Simulation summary

When a (11-20)-oriented CPV2 MAX phase surface (7.6 Å thin film) is calculated with DFT (PBEsol), the surface energy is 2.91 J/m².
When the (100) surface of Au2Cu5 (C2/m) (4.4 Å film) is calculated with EAM (force field), the surface energy is 1.71 J/m².
When a (001)-oriented AuCuSn2 surface (Pnnm, #58) (8.6 Å thin film) is calculated with DFT-LDA (remark: doubtful: it includes the strain energy of another functional's geometry), the surface energy is 1.14 J/m².
We ran MACE-MPA-0 (machine-learned potential) on a (010)-oriented CuO3Sr2 surface (Immm, #71) (6.0 Å thin film) and found that its surface energy is 1.03 J/m².
We ran DFT (PBEsol) on a (100)-oriented CoO4SrY surface (I4mm, #107) (5.5 Å thin film) and found that its surface energy is 1.35 J/m².
We ran vdW-DF-C09 on the (110) surface of zinc-blende BP (F-43m) (16.1 Å film) (remark: doubtful: it includes the strain energy of another functional's geometry) and found that its surface energy is 2.41 J/m².
We ran rev-vdW-DF2 on the (001) surface of LiAlSi (P4/nmm) (13.2 Å film) (remark: doubtful: it includes the strain energy of another functional's geometry) and found that its surface energy is 0.55 J/m².
When the (11-20) surface of Mg2Hg2S3Se (R3m) (8.4 Å film) is calculated with DFT (PBE), the surface energy is 0.31 J/m².